Computed values

The reaction [C4H10N]* + Hf(NMe2)4 → NMe2* + [C4H10N]Hf(NMe2)3 (Hf(NMe2)4 = tetrakis(dimethylamido)hafnium) at a full inhibitor layer of butylamine (bound by BuNH2 + OH* → C4H10N* + H2O; 4.2 per nm²), less one molecule per cell, on non-crystalline HfO₂ with 6.7 surface OH groups per square nanometer (A = 1.19 nm² per cell) was studied in rev-vdW-DF2//r2SCAN+rVV10 (remark: not checked against measurements; one patch of a glass that a learned potential made), where its overall reaction energy, separated reactants to separated products equals 0.38 eV. MoO₂Br₂ on Br-precovered Mo(110) (5.3 Br/nm²) (in-plane cell area 1.12 nm²) was studied in RPBE//rev-vdW-DF2 (remark: the same calculation in rev-vdW-DF2 missed its lab check on clean surfaces; the layer rearranges into a higher form than its reference, and a lower one may exist), where its chemisorption or physisorption energy (negative if bound) equals -0.88 eV. Within LAK on r2SCAN geometries, a Ga atom (neighbours O at 1.86, 1.91, 1.93 and 2.16 Å; nearest metal Ga at 2.96 Å; 1.78 Å from the defect) with the most spin in its sphere at an O vacancy (charge +1; the missing O was bonded to 1 In, 2 Ga and 1 Zn; nearest metals Ga at 1.8 Å, Ga at 2.3 Å, In at 2.3 Å, Zn at 2.8 Å and Ga at 3.4 Å) in amorphous In-Ga-Zn oxide (In:Ga:Zn = 2:3:1) (remark: a learned potential made the glass; this form is never the stable one in HSE06) is found to have an integrated s spin density within the atom's PAW sphere of 0.084 electrons, a spin-up minus spin-down p occupancy of the atom's PAW sphere of 0.092 electrons and a d-orbital spin population in the atom's PAW sphere of 0.008 electrons. Within r2SCAN-D4//ωB97X-D3(BJ), gaseous TaOBr (name: bromooxotantalum) (remark: not checked against measurements; a ground state's spin is unsure) is found to have a first vertical ionization energy of 8.09 eV, an adiabatic IE of 7.83 eV, a vertical electron affinity of 1.68 eV and an EA_adiab of 1.77 eV. Within r2SCAN+rVV10, the polar Pca2₁ phase of Hf₀.₅Zr₀.₅O₂ with 6.25 cat.% Gd and compensating vacancies on 1.56% of O sites ((001) film, biaxial strain ε = -3%, one Hf₁₅Zr₁₅Gd₂O₆₃ quasirandom cell, lowest-lying unconstrained +P to −P path found, 32 f.u.) (remark: not checked against measurements; the path passes a structure below both polar states) is found to have an energy barrier for polarization reversal of 24.7 meV per formula unit. An O atom (bonded to 1 In, 1 Ga and 2 Zn; 2.78 Å from the defect) at an O vacancy (charge +2; the missing O was bonded to 2 Ga and 1 Zn; nearest metals Ga at 1.9 Å, Ga at 2.0 Å, Zn at 2.7 Å, Zn at 2.8 Å and Zn at 3.2 Å) in InGaZnO₄ (amorphous, quench rate = 3 K/ps) was studied in DFT-r2SCAN (remark: not checked against measurements; a learned potential made the glass; without the cell's charged background, about 0.2 eV higher per unit of positive charge; with the core hole its sign may differ), where its initial-state O 1s binding energy relative to the average for oxygen in the defect-free film equals 0.33 eV and its initial-state ΔBE(O 1s) vs. the same atom without the defect equals 0.13 eV. The band of the rock of CH3 bonded to N (mixed with the antisymmetric Si-O stretch of O bonded to two Si; the 3rd highest in wavenumber of 6 such; 6 modes per cell) at the reacting site after the step O-H* + SiMe2(NMe2)2 → O-SiMe(NMe2)2* + CH4 on amorphous SiO₂ surface carrying 4.1 × 10¹⁴ OH/cm² (in-plane cell area of 1.5 nm²) was studied in r2SCAN+rVV10 (remark: one small patch, and a learned potential made the glass; the product may have lower forms), where its relative contribution of the named vibration to the band equals 75 %. Within DFT-HSE06, a manganese interstitial defect (Mnᵢ) in α-Si₃N₄ (remark: a lower state may be missing; this method missed its lab check) is found to have a most positive stable charge of 2 e and a minimum stable charge q_min of -4 e. Within DFT-PBEsol, the close-packed A-step edge (square microfacet) on the (111) face of cobalt silicide CoSi₂ (fluorite phase, 6-coordinate Si atom (bond cutoff 2.76 Å) on the unreconstructed (112) vicinal surface, steps one trilayer high, 8.7 Å wide terraces capped by a full Si–Co–Si trilayer, edge termination favoured by PBEsol at midpoint chemical potentials, Si-rich by 1 atom per repeat compared with crystal and terraces, with minimum coordination 5 at Si) is found to have a displacement Δz from the ideal bulk site along the outward normal of the vicinal surface of -0.09 Å and an average relative bond-length change Δd/d_bulk of -1.8 %. the P21/c monoclinic phase of Hf₀.₅Zr₀.₅O₂ with B dopants at 6.25% of cation sites and charge-neutralizing O vacancies at 1.56% of sites (zero stress, one Hf₁₅Zr₁₅B₂O₆₃ special quasirandom structure (SQS)) was studied in HSE06 on r2SCAN+rVV10 geometries (remark: not checked against measurements), where its energy referenced to the polar Pca21 structure equals -69.4 meV per formula unit. An inhibitor layer of 1,2,4-triazole (bound by triazole → C2H2N3* + ½ H2) on pristine (100) surface of TiN (A = 1.78 nm² per cell) was studied in optB88-vdW//r2SCAN+rVV10 (remark: r2SCAN+rVV10 missed its lab check on layers' densities and losses), where its reaction energy per newly adsorbed molecule as the surface density rises from 0 to 0.6 molecules/nm² equals -1.92 eV, its reaction energy per newly adsorbed molecule as the surface density rises from 0.6 to 1.1 molecules/nm² equals -1.90 eV, its reaction energy per newly adsorbed molecule as the surface density rises from 1.1 to 1.7 molecules/nm² equals -1.94 eV, its reaction energy per newly adsorbed molecule as the surface density rises from 1.7 to 2.2 molecules/nm² equals -1.98 eV, its reaction energy per newly adsorbed molecule as the surface density rises from 2.2 to 3.4 molecules/nm² equals -1.89 eV and its reaction energy per newly adsorbed molecule as the surface density rises from 3.4 to 3.9 molecules/nm² equals -1.93 eV. Within RPBE//r2SCAN+rVV10, the removal of one surface atom as GeF4(g) on initially bare Si0.5Ge0.5(100), with buckled dimers (p(2×2)), after adsorbing 9.8 F per nm² (surface area of 1.23 nm² per cell) (remark: not checked against measurements; a rebuilt layer, which a real surface needn't reach; an upper bound; one random arrangement of the alloy) is found to have an energy required for removal at the least strongly held site found, any ligands being taken from the surface of 4.96 eV.